At the r²SCAN level, an In atom (bonded to 6 O; 2.78 Å from the defect) at interstitial H (charge -1; as H on metal; nearest metals Zn at 1.7 Å, Zn at 1.7 Å, Ga at 2.2 Å, In at 2.8 Å and In at 3.0 Å) in amorphous InGaZnO4 (remark: such values missed their lab check, which had only other elements; a learned potential made the glass; usually not the lowest form at this charge) shows a quadrupole coupling C_Q of ¹¹⁵In of 172 MHz and a field-gradient asymmetry η of 0.71.